Formula, Space group, Functional, Result, experiment
BaMgSn2S6, P1, HSE06 hybrid DFT, calculated direct gap Eg^dir 3.04 eV, -
CsF6InTl2, R3, PBE0, calculated direct gap Eg^dir 6.36 eV; density 6.03 g/cm³; E_compound − E_competing phases 2 meV/atom, -
Cs4I5Rb, I4/m, HSE06 hybrid DFT, calculated direct gap Eg^dir 4.86 eV, -
AgBaLaSe3, Cmcm, HSE06 hybrid DFT, calculated direct gap Eg^dir 2.55 eV, -
Lu2NaPS2, R-3m, HSE06 hybrid DFT, calculated direct gap Eg^dir 2.42 eV, -
CuLi2O2, Immm, HSE06 hybrid DFT, calculated direct gap Eg^dir 3.95 eV, -
AlBrO, Pmmn, HSE06+D3, calculated direct gap Eg^dir 5.98 eV; density 4.25 g/cm³; E_compound − E_competing phases 56 meV/atom, -
defect chalcopyrite CdGa2S4, I-4, r2SCANh, calculated direct gap Eg^dir 3.36 eV; density 3.96 g/cm³; E_compound − E_competing phases -31 meV/atom, "smallest direct gap = 3.25 eV (thiogallate, 300 K, forbidden transition, optical), density = 4.03 g/cm³ (defect chalcopyrite)"
AlBCaO4, P-6, HSE06 hybrid DFT, calculated direct gap Eg^dir 6.41 eV, -
CsNaSe, P4/nmm, HSE06 hybrid DFT, calculated direct gap Eg^dir 3.11 eV, -
Br3CaTl, Pnma, HSE06 hybrid DFT, calculated direct gap Eg^dir 4.37 eV, -
Tl2HfO2F2, I4/mmm, HSE06 hybrid DFT, calculated direct gap Eg^dir 4.20 eV; density 8.23 g/cm³; E_compound − E_competing phases 42 meV/atom, -
O4ScTa, I-4m2, HSE06 hybrid DFT, calculated direct gap Eg^dir 4.57 eV; density 6.11 g/cm³; E_compound − E_competing phases 12 meV/atom, -
Sr3Be3W2O12, Ia-3d, HSE06 hybrid DFT, calculated direct gap Eg^dir 4.57 eV, -
B2LiNbO6, R-3, HSE06 hybrid DFT, calculated direct gap Eg^dir 5.06 eV; density 3.63 g/cm³; E_compound − E_competing phases 80 meV/atom, -
Br4Cl2PtSn, P1, HSE06 hybrid DFT, calculated direct gap Eg^dir 1.99 eV, -
Cs5K5Se3Te2, I-4m2, DFT (PBE), calculated direct gap Eg^dir 1.91 eV, -
MgO7S2, C2, HSE06 hybrid DFT, calculated direct gap Eg^dir 7.73 eV; density 2.32 g/cm³; E_compound − E_competing phases 32 meV/atom, -
Ca2Au2O5, P42/m, DFT (PBE), calculated direct gap Eg^dir 0.37 eV, -
Ag2GePbS4, Pmn2_1, HSE06 hybrid DFT, calculated direct gap Eg^dir 2.62 eV, "Ag2GePbS4 (orthorhombic, Ama2): band gap = 1.68 eV"
RuNbO4, Pc, r2SCAN meta-GGA, calculated direct gap Eg^dir 0.89 eV, -
BeNaP, P6_3/mmc, r2SCAN meta-GGA, calculated direct gap Eg^dir 2.28 eV, -
CrF5Mn, C2/c, HSE06 hybrid DFT, calculated direct gap Eg^dir 4.11 eV, -
BLiO3Sr, C2/m, HSE06 hybrid DFT, calculated direct gap Eg^dir 5.85 eV; density 3.86 g/cm³; E_compound − E_competing phases 54 meV/atom, -
Li6O7Si2, P-42_1m, HSE06 hybrid DFT, calculated direct gap Eg^dir 6.91 eV, -
O8PbSn3, Pmn2_1, r2SCAN+rVV10, calculated direct gap Eg^dir 0.73 eV, -
O12Re2Sr5, R-3, r2SCAN meta-GGA, calculated direct gap Eg^dir 2.49 eV, -
Fe3Sb4O6F6, R3m, r2SCAN+U, calculated direct gap Eg^dir 1.35 eV, -
CrCl2, Pnnm, r2SCAN+U, calculated direct gap Eg^dir 1.99 eV, -
MgS, Pm-3n, DFT (PBE), calculated direct gap Eg^dir 3.05 eV, -
PdRb2S2, Immm, HSE06 hybrid DFT, calculated direct gap Eg^dir 2.80 eV, -
BiLaOSe2, R-3m, HSE06+D3, calculated direct gap Eg^dir 1.46 eV; density 7.31 g/cm³, -